HSE06 with spin–orbit coupling predicts that hole-type charge carriers in cesium zirconium selenide Cs2ZrSe3 [Cmcm, no. 63] has a Seebeck coefficient at 900 K (doping 1e+18 per cm³) of 689 μV/K, a Seebeck coefficient at 900 K (doping 1e+19 per cm³) of 491 μV/K, a Seebeck coefficient at 900 K (doping 1e+20 per cm³) of 294 μV/K and a Seebeck coefficient at 900 K (doping 1e+21 per cm³) of 107 μV/K.
HSE06 with spin–orbit coupling predicts that negative charge carriers (e⁻) in magnesia has a Seebeck coefficient at 900 K (doping 1e+18 per cm³) of -505 μV/K, a Seebeck coefficient at 900 K (doping 1e+19 per cm³) of -309 μV/K and a Seebeck coefficient at 900 K (doping 1e+20 per cm³) of -133 μV/K.
r2SCAN with spin–orbit coupling predicts that hole-type charge carriers in C6H4Ag2N4 [P21/c, no. 14] has a Seebeck coefficient at 900 K (doping 1e+18 per cm³) of 814 μV/K, a Seebeck coefficient at 900 K (doping 1e+19 per cm³) of 616 μV/K, a Seebeck coefficient at 900 K (doping 1e+20 per cm³) of 418 μV/K and a Seebeck coefficient at 900 K (doping 1e+21 per cm³) of 229 μV/K.
r2SCAN with spin–orbit coupling gives negative charge carriers (e⁻) in C12H12CdN12 [P-1, no. 2] a Seebeck coefficient at 900 K (doping 1e+18 per cm³) of -759 μV/K, a Seebeck coefficient at 900 K (doping 1e+19 per cm³) of -561 μV/K, a Seebeck coefficient at 900 K (doping 1e+20 per cm³) of -362 μV/K and a Seebeck coefficient at 900 K (doping 1e+21 per cm³) of -163 μV/K.